Simulation summary

1. nitrided SiO2 on Si(110), Si dangling bond (backed by three Si, a centre of the Pb family) near the interface, 0.8 Å on the silicon side of interface no. 1: HISS (remark: one site in one model; shallow levels aren't counted) stable charge state at the Si VBM 1 e, stable defect charge at the n-type limit of the Si gap (EF = E_CBM) -1 e